Compound	Space group	System	Functional	Remark	Result
CsNaPH	P3m1	Ca substituting for Na, 1 in 9	DFT-HSE06	-	calculated largest Eg near the Fermi energy 1.075 eV; calculated occupied-unoccupied gap 0.283 eV; cell spin magnetic moment 1 μ_B
ordered Cs0.5Rb0.5LaO2	P-6m2	Ba_La center, 1 in 8	DFT-HSE06	doubtful: it includes the strain energy of another functional's geometry	ΔE_sub 5.1 eV
(001)-oriented LiBeN surface	P2_1/c	4.7 Å film	HISS	-	calculated VBM–CBM gap 2.6 eV
Zr2TiSe6	P-31m	-	rVV10	-	incompressibility 36 GPa
Rb5AuO2Po	P4/mmm	Rb_Au^{0} center, 36-atom cell, from the pure elements	DFT-r2SCAN	-	formation enthalpy 1.8 eV
SrMg6Au4	P-6m2	-	MGGAC	-	DOS within ~0.4 eV of EF 0.423 states/eV per atom
CuAg3In4Te8	R3m	-	DFT-HSE06	doubtful: it includes the strain energy of another functional's geometry	energy relative to the composition-weighted average of CuInTe2 and AgInTe2 in their R3m forms 0.597 meV atom⁻¹
(11-20)-oriented Co2NiSi3 surface	P-3m1	7.8 Å film	DFT (LDA)	doubtful: it includes the strain energy of another functional's geometry	surface energy 1.2 J/m²